At the r2SCAN-D4//ωB97X-D3(BJ) level, the gas-phase ion-pair formation e⁻ + Ru(dmbd)(CO)3 → Ru(CO)3⁻ + dmbd⁺ + e⁻ (dmbd: 2,3-dimethylbutadiene) (remark: not checked against measurements) shows a reaction threshold energy from thermochemistry at 0 K of 9.00 eV.
According to r²SCAN, substitutional As (As_C) in cubic diamond (C) (net charge +1 e) has an As–C distance to the 4 nearest C neighbors of 1.77 Å and an As–C stretching force constant for the 4 nearest C neighbors of 29.8 eV/Å².
According to RPBE on r2SCAN geometries, the γ-line for a rigid shift of 1/3[11-20] on the (0001) plane of ZrB2 (P6/mmm, No. 191) (interlayer distance across the slip plane: 1.78 Å) (remark: not checked against measurements) has an unstable stacking energy, atoms relaxed laterally as well as along the fault normal of 2821 mJ/m².
According to B2GP-PLYP-D3(BJ)//ωB97X-D3(BJ), the gas-phase dissociative ionization e⁻ + Mo(NtBu)2 → Mo(NtBu) + NtBu⁺ (rearranged) + 2 e⁻ (remark: not checked against measurements; a ground state's spin is unsure; spin-contaminated) has a reaction threshold energy from thermochemistry at 0 K of 11.12 eV.
According to LAK with a full core hole on r2SCAN geometries, an O atom (neighbours Zn at 1.96 Å (which has 3 O), Zn at 1.97 Å (4 O), In at 2.11 Å (5 O), In at 2.16 Å (5 O); 2.71 Å from the defect) at an O vacancy (charge 0; the missing O was bonded to 2 In and 2 Zn; nearest metals Zn at 1.7 Å, In at 1.8 Å, In at 2.0 Å, Zn at 2.4 Å and Zn at 3.1 Å) in amorphous InGaZnO_x (In/Ga/Zn molar ratio 5/1/6) (remark: such values missed their lab check; a learned potential made the glass) has an O K-edge absorption onset shift relative to the same atom without the defect of -0.01 eV and an O K-edge XAS spectral centroid relative to that of the same atom in the absence of the defect of -0.08 eV.
At the scalar-relativistic r2SCAN level, the Cr + Cs system (two neutral atoms in free space) (lowest of the calculated electronic states) shows a ΔE from the lowest to the next-lowest electronic configuration found at R = 2.6 Å of 0.59 eV, a ΔE from the lowest to the next-lowest electronic configuration found at R = 2.8 Å of 0.65 eV and a ΔE from the lowest to the next-lowest electronic configuration found at R = 3 Å of 0.66 eV.
At the r²SCAN level, Cu at the Σ = 5 (310)[001] symmetric tilt grain boundary in bcc Mo (replacing Mo, 6.37 solute atoms per nm²) (remark: the solute changed the boundary's structure) shows a shortest Cu–Mo interatomic distance of 2.51 Å, a q_Bader(Cu solute) of -0.69 e and a grain boundary expansion relative to the clean boundary, measured along the boundary normal of -0.43 Å.
At the r²SCAN level, an O atom (bonded to 4 In at 2.07 to 2.47 Å) in amorphous InGaZnO_x (In/Ga/Zn molar ratio 2/2/1) (defect-free, melt-quenched sample 1) (remark: such values missed their lab check; a learned potential made the glass; the sign means little, as η is near 1) shows a ¹⁷O quadrupole coupling C_Q (eQV_zz/h) of 3.52 MHz and a quadrupole asymmetry parameter η of 0.99.